Simulation summary

1. MnS2 (Pnnm), +1.5% uniaxial strain along [100], other dimensions held: DFT-PBE maximum local spin moment 1.328 Bohr magnetons; vs lab value: unstrained MnS2 (Pa-3): ordered moment = 5 μB (for Mn, 4.2 K)
2. chalcopyrite silver gallium disulfide, initial space group Cc: HSE06@PBE computed bandgap energy 2.2 eV; vs lab value: band gap = 2.69 eV (chalcopyrite, 300 K, direct)
3. ordered SnSi₁.₅Ge₀.₅C₂ (Cm), ε_biax = +3% in the (001) plane, all other strains zero: DFT-r2SCAN strain-induced change in total energy 26.52 meV per atom, direction-averaged in-plane stress σip (positive for tension) 8.933 GPa
4. ordered Mg₀.₄Cd₀.₂Zn₀.₄O (R3m), +2% strain along the [11-20] axis, no transverse cell relaxation: DFT-PBE electron effective mass 0.21 mₑ
5. MgW (Cmmm), ε_biax = -3% in the (010) plane, all other strains zero: DFT-PBEsol ⟨dNN⟩ 2.664 Å, minimum first-shell coordination distance d_min of Mg 2.664 Å, maximum first-shell Mg–neighbour separation r_max 3.254 Å
6. Ag₂CuSn (P3m1), at a pressure of 20 GPa: DFT-r2SCAN N(E) within ~0.2 eV of EF 0.280 states/eV per atom, average electron speed at the Fermi level 9.827 10⁵ m/s
7. B5P3AsSb (R3m): GFN1-xTB (tight binding) (remark: without LO-TO splitting) highest optical phonon frequency at Γ 783 cm⁻¹
8. ordered ZnS₀.₅Se₀.₅ (P3m1), ε_biax = -0.5% in the (0001) plane: DFT-PBE static relative permittivity 10